DFT results

An O atom (neighbours Ga at 1.79 Å (which has 4 O), In at 2.02 Å (5 O)) in amorphous InGaZnO4 (defect-free, quenched sample 8, 1 eV broadening, energy scale calibrated to ZnO's measured peak) was studied in r2SCAN with half a core hole (remark: not checked against measurements; a learned potential made the glass), where its cross section at the 1st of 2 maxima in the O K-edge NEXAFS spectrum equals 1.28 Mb and its σ_peak (O K-edge, 2nd of 2 peaks) equals 0.54 Mb.